We ran PBE0-D3(BJ)/SMD//B3LYP-D4 on the aqueous cleavage of the Si-C bond of Si(OH)3-C≡CH (a cluster model of a low-k film, as made or after a plasma) by F⁻ (1 M etchant, 3 more waters treated explicitly, associative channel) (remark: this method missed its lab check) and found that its Gibbs energy of the product complex relative to the separated reactants (25 °C) is -25.4 kJ/mol. When Ge-O bond breaking by H<sub>2</sub>O<sub>2</sub>(aq), without O-O scission, in GeO<sub>2</sub> modeled as a GeCl(OH)<sub>2</sub>-OGeH<sub>3</sub> cluster (1 M etchant, 3 more waters treated explicitly, associative channel) is calculated with r²SCAN-D4/SMD//B3LYP-D4 (remark: this method missed its lab check), the Gibbs energy of the product complex relative to the separated reactants (25 °C) is 30.5 kJ/mol. We ran ωB97M-V/C-PCM//B3LYP-D4 on the aqueous cleavage of the In-O bond of In(OH)2(H2O)-OZn(OH)(H2O)2 (a cluster model of an oxide of In, Ga, Zn or Sn, such as IGZO or ITO) by HF (with 3 extra explicit water molecules and 1 M etchant, route where the new group first attaches to the metal) (remark: this method missed its lab check; includes the metal's uptake of water; the metal may hold too few waters; forms with a further bridge, which can be much lower, were left out) and found that its Gibbs energy of the product complex relative to the separated reactants (25 °C) is -8.9 kJ/mol. When the aqueous cleavage of the Si-O bond of Si(OSiH3)3-OH (a cluster model of SiO2) by HF2⁻ (3 further explicit waters, etchant at 1 mol/L, associative path) is calculated with PBE0-D3(BJ)/SMD//B3LYP-D4 (remark: this method missed its lab check), the Gibbs energy of the product complex relative to the separated reactants (25 °C) is 9.8 kJ/mol.